Calculated properties

[r2SCAN] Sb4S3Te3 (space group P21/m): hole conductivity effective mass (directional harmonic mean) = 0.541 m_e